Compound; Symmetry; Method; Remark; Magnetic moment [μ_B/atom]
HfCrB4; No. 65; GGA-PBEsol; -; 0.00
Ca3YZn4; P4/mmm; r²SCAN; -; 0.00
Na2BaSiS4; I-42m; r²SCAN; -; 0.00
MgIn2SnAs4; No. 121; HSEsol; -; 0.00
Hg3Br2; No. 43; r²SCAN+D4; -; 0.00
MgIn2F8; No. 12; r²SCAN+rVV10; -; 0.00
PrSeBr; P21/c; r²SCAN+rVV10; 4f moments left out; 0.00
tetragonal chalcocite (Cu2S); -; r²SCAN; -; 0.00
Th2PbC; No. 166; r²SCAN; -; 0.00
NaSrP; No. 189; r²SCAN; -; 0.00
VReO4; C2/m; r²SCAN; -; 0.00
Cu3MgFe2O8; No. 12; r²SCAN+U; -; 0.00